thallium(I) orthovanadate [Imm2]; r2SCAN meta-GGA; density: 7.68 g/cm³; energy above competing phases: -35 meV/atom; cohesive energy: 4.46 eV/atom
CsF5 [Imm2]; r2SCAN meta-GGA; density: 3.53 g/cm³; energy above competing phases: 24 meV/atom; cohesive energy: 1.89 eV/atom
Ti2Pb3O7 [Pmmn]; r2SCAN+rVV10; density: 8.05 g/cm³; energy above competing phases: 26 meV/atom; cohesive energy: 5.61 eV/atom
Ge2ON2 [Pbcn]; r2SCAN meta-GGA; density: 4.55 g/cm³; energy above competing phases: 16 meV/atom; cohesive energy: 4.68 eV/atom
LiCuMoO4 [I-4]; r2SCAN+D4; density: 4.18 g/cm³; energy above competing phases: 71 meV/atom
platinum dioxide [Fd-3m]; r2SCAN meta-GGA; density: 9.02 g/cm³; energy above competing phases: 73 meV/atom; cohesive energy: 4.34 eV/atom; vs measured: PtO2 (P-3m1): density = 10.2 g/cm³
In3Sc2 [P4/m]; DFT-LDA; density: 6.84 g/cm³; states at Fermi level: 0.75 per eV per atom
InNbS2 [P-6m2]; r2SCAN+rVV10; density: 5.53 g/cm³; energy above competing phases: -34 meV/atom; cohesive energy: 4.95 eV/atom; states at Fermi level: 0.35 per eV per atom
K2PtCl4 [P4/mmm]; r2SCAN meta-GGA; density: 3.38 g/cm³; energy above competing phases: -6 meV/atom; cohesive energy: 3.38 eV/atom; vs measured: density = 3.305 g/cm³
Pb3Ac4 [I-43d]; r2SCAN+rVV10; density: 9.43 g/cm³; energy above competing phases: -36 meV/atom; cohesive energy: 4.31 eV/atom; states at Fermi level: 0.03 per eV per atom
BiNi2Te [P-6m2]; r2SCAN meta-GGA; density: 10.07 g/cm³; energy above competing phases: 31 meV/atom; cohesive energy: 3.55 eV/atom; states at Fermi level: 0.63 per eV per atom
Th2Si(P2O7)3 [P21]; r2SCAN meta-GGA; density: 4.08 g/cm³; energy above competing phases: 27 meV/atom; cohesive energy: 6.02 eV/atom
AlPt2SbO8 [Imm2]; r2SCAN meta-GGA; density: 8.74 g/cm³; energy above competing phases: 0 meV/atom; cohesive energy: 4.82 eV/atom
H2B2P2O9 [C2]; r2SCAN meta-GGA; density: 2.53 g/cm³; cohesive energy: 5.45 eV/atom
K3P11 [R32]; r2SCAN+rVV10; density: 1.84 g/cm³; energy above competing phases: 56 meV/atom; cohesive energy: 3.30 eV/atom
Zn2Ag3Y [P6/mmm]; r2SCAN meta-GGA; density: 7.94 g/cm³; states at Fermi level: 0.57 per eV per atom
PtCs3Ge4 [P42/mcm]; r2SCAN+rVV10; density: 4.72 g/cm³; energy above competing phases: 177 meV/atom; cohesive energy: 3.28 eV/atom; states at Fermi level: 0.35 per eV per atom
Al6Li5H4 [R-3m]; r2SCAN+rVV10; density: 1.89 g/cm³; cohesive energy: 2.91 eV/atom; states at Fermi level: 0.162 per eV per atom
antiperovskite Ti3InC [Pm-3m]; r2SCAN meta-GGA; density: 5.93 g/cm³; energy above competing phases: -10 meV/atom; cohesive energy: 5.46 eV/atom; states at Fermi level: 0.63 per eV per atom
CuLiTe2 [Pmm2]; r2SCAN+rVV10; density: 5.78 g/cm³; energy above competing phases: 136 meV/atom; cohesive energy: 3.03 eV/atom; states at Fermi level: 0.44 per eV per atom
TiGeO4 [P2/c]; r2SCAN meta-GGA; density: 5.27 g/cm³; cohesive energy: 5.86 eV/atom
Th2Pd3Ge4 [Amm2]; r2SCAN meta-GGA; density: 10.12 g/cm³; energy above competing phases: 14 meV/atom; cohesive energy: 5.21 eV/atom; states at Fermi level: 0.42 per eV per atom
NbCs3Se2S2 [Fmm2]; r2SCAN+rVV10; density: 3.90 g/cm³; energy above competing phases: 44 meV/atom; cohesive energy: 4.00 eV/atom
FeSi-type AlPt; r2SCAN meta-GGA; density: 12.70 g/cm³; energy above competing phases: -82 meV/atom; cohesive energy: 5.75 eV/atom; states at Fermi level: 0.14 per eV per atom; vs measured: density = 12.8 g/cm³ (X-ray)
Th2Pd2Se [I4/mmm]; r2SCAN+rVV10; density: 10.90 g/cm³; energy above competing phases: -9 meV/atom; cohesive energy: 6.11 eV/atom; states at Fermi level: 0.37 per eV per atom
lead cyanamide [Pnma]; r2SCAN meta-GGA; density: 6.37 g/cm³; energy above competing phases: 64 meV/atom; cohesive energy: 4.95 eV/atom; vs measured: density = 6.8 g/cm³
Al8C3N4 [R-3m]; r2SCAN+rVV10; density: 3.11 g/cm³; energy above competing phases: 116 meV/atom; cohesive energy: 5.70 eV/atom; states at Fermi level: 0.09 per eV per atom; vs measured: density = 3.05 g/cm³
Sn4CaLi4Te7 [P-3m1]; r2SCAN+rVV10; density: 5.20 g/cm³; energy above competing phases: 35 meV/atom; cohesive energy: 3.30 eV/atom
AlCu2Sr [R-3m]; r2SCAN meta-GGA; density: 4.75 g/cm³; energy above competing phases: -35 meV/atom; cohesive energy: 3.55 eV/atom; states at Fermi level: 0.44 per eV per atom
Zn2SbBF4 [P212121]; r2SCAN+rVV10; density: 4.02 g/cm³; cohesive energy: 4.02 eV/atom
TlRb2F3 [I4/mmm]; r2SCAN+rVV10; density: 5.57 g/cm³; cohesive energy: 3.67 eV/atom
Zn8PdNi7 [P4/mmm], spin-paired calculation; r2SCAN meta-GGA; density: 9.09 g/cm³; cohesive energy: 3.31 eV/atom; states at Fermi level: 0.249 per eV per atom